Sb4O4BrF3 (space group P-1), (100) surface
functional: r2SCAN+rVV10
surface energy γ: 0.12 J/m^2